DFT results

Calculations on Cu4 In3 Sn3 (space group No. 156) with LAK (remark: doubtful: it includes the strain energy of another functional's geometry) yield an enthalpy of formation of 0.1 eV/atom.

With r²SCAN, we obtain for Cu3 Se2 Te2 V1 (space group No. 119) a CBM effective mass of 1.37 m₀.

Calculations on C1 Hf2 Se1 (space group No. 194) (+2.4% isotropic strain within the (0001) plane) with GGA-PBEsol yield a DOS near EF (about ±0.2 eV) of 0.177 states/eV per atom, an E_strain of 17.07 meV/atom and a mean in-plane stress σ∥ (positive = tensile) of 7.409 GPa.

Calculations on Sr3NiN3 (space group Cmcm) with PBEsol+DMFT yield a computed bandgap energy of 0.0 eV.

With MACE-MPA-0 (machine-learned potential), we obtain for Au2 V1 (space group No. 191) (remark: not the ground state; without LO-TO splitting) a highest Γ-point phonon frequency of 170 1/cm.

Calculations on Ag1 Lu1 O2 (space group No. 194) with WC yield a computed Eg (direct) of 2.360 eV.

With TASK, we obtain for Hg1 K1 Sb1 Sr1 (space group No. 215) a computed Eg (direct) of 2.013 eV.

With GGA-PBEsol, we obtain for Ba1 O4 W2 (space group No. 141) an enthalpy of formation of -1.6 eV/atom.

Calculations on Mg2 O8 Sb2 Sr1 (space group No. 147) with GGA-PBEsol yield an average ε∞ of 2.951, a polarization-averaged long-wavelength refractive index of 1.718 and a signed birefringence (nε − nω) of 0.009.

With PET-OMAD-S (machine-learned potential), we obtain for Ba1 Ge4 Ni2 Sr1 Zn2 (space group No. 21) (under 8 GPa) a mean atomic volume of 17 Å^3/atom.

With OFR2, we obtain for Cu1 Si2 (space group No. 225) a mean atomic volume of 15 Å^3/atom.

With vdW-DF-cx, we obtain for CdSiP2 (space group I-42d) a mh* (harmonic average over directions) of 0.272 m₀. As measured, CdSiP2 (I-42d) has a hole mass of 0.7 m_e (chalcopyrite).

Calculations on MnCrSi2 (space group P21) with GGA-PBEsol yield a magnetic moment of 0.4 μB per atom.

With LDA, we obtain for Bi1 O6 Pb2 Sc1 (space group No. 225) an enthalpy of formation of -1.8 eV/atom.

With GGA-PBEsol, we obtain for K3 O4 Sb1 (space group No. 218) (-1.5% isotropic strain within the (001) plane) a mean atomic volume of 20 Å^3/atom.

Calculations on TaVGe (space group P-62m) with HSE06 (remark: doubtful) yield an enthalpy of formation of -0.6 eV/atom.